First-principles data

Calculations on HF adsorbed on amorphous InGaZnO4 with 6.9 OH per nm² (coverage 0.86 per nm², intact) with RPA@PBEsol//r²SCAN+rVV10 (remark: not checked against measurements; one small patch, and a learned potential made the glass; the surface is metastable, as it has a lower form; at best metastable, as a reacted form is lower in r2SCAN+rVV10; a bond of the surface opens) yield an adsorption energy (negative if bound) of -0.71 eV.

With DFT-r2SCAN, we obtain for an O vacancy complexed with a S-for-O substitution in low quartz (silicon dioxide) (net spin moment: 1 μB for charge -1, 0 μB for charge -2, metastable defect configuration for charge -1) (remark: the same atoms are lower as another defect; it has rearranged away from the named sites; this method missed its lab check) a transition level above valence band (-1/-2) of 6.11 eV and a transition level below conduction band (-1/-2) of 0.49 eV.

With DFT-PBEsol, we obtain for Ta on a lattice site in bcc molybdenum (remark: this method missed its lab check) a change in formation energy at a hydrostatic volume change of -1.5% of 53 meV, a change in formation energy at a hydrostatic volume change of +1.5% of -52 meV, a change in formation energy at -2% biaxial strain in the (110) plane of 83 meV, a change in formation energy at +2% biaxial strain in the (110) plane of -70 meV, a change in formation energy at -1% strain under uniaxial stress along [100] of 18 meV and a change in formation energy at +1% strain under uniaxial stress along [100] of -16 meV.

Calculations on a freestanding HfO₂ membrane with (100) faces and 8 cation layers, derived from the cubic Fm-3m polymorph (uncovered surfaces, symmetry kept fixed) with PBEsol on r²SCAN+rVV10 geometries (remark: not checked against measurements; keeps its phase only while its symmetry is held) yield a surface energy (mean of both faces) of 2.52 J/m2, an energy relative to the bulk monoclinic (P21/c) phase of 702.6 meV per cation and a magnitude of the difference between its faces' vacuum levels of 0.00 eV.